Within r²SCAN, Rh3Zr7 (P6_3mc, No. 186) is found to have a Rh-site Vzz of 17.6 ×10²¹ V/m² and an EFG asymmetry parameter η at the Rh site of 0.36.
Within r²SCAN, ordered K1.5Na0.5PbO3 (C2/m, No. 12) is found to have an atomic volume of 15.3 Å^3/atom.
Pt3Cs2O8 (C2/m, No. 12) was studied in r²SCAN, where its net magnetic moment μ equals 0.00 μB/atom.
Within r²SCAN, V3ZrC (Pnma, No. 62) is found to have an interband ε2 at 3 eV of 20 and an interband ε2 at 5 eV of 11.
Within r2SCAN+U shifted to the HSE06 gap, Sr3MnTi2O9 (P-3m1) is found to have a lowest photon energy with direct absorption coefficient α_dir ≥ 1 μm⁻¹ of 3.83 eV, a calculated energy difference ΔE (absorption onset minus band gap) of 0.50 eV, a lowest photon energy with direct absorption coefficient α_dir ≥ 10 μm⁻¹ of 3.93 eV, a direct absorption coefficient at 589 nm of 0.00 per μm and an ideal solar cell efficiency for a 0.5 μm thick absorber with direct absorption only of 0.3 %.
TiYAs (I4/mmm, No. 139) was studied in r²SCAN, where its atomic volume equals 20.4 Å^3/atom.
Rh4MnY2P3 (P-4m2, No. 115) was studied in r²SCAN, where its average Bader volume of Y equals 14.4 Å3, its average Bader volume of Mn equals 11.5 Å3, its average Bader volume of Rh equals 17.9 Å3 and its average Bader volume of P equals 16.2 Å3.
WLaBO6 (P2_1, No. 4) was studied in r²SCAN, where its VB1–VB2 splitting equals 0.00 eV.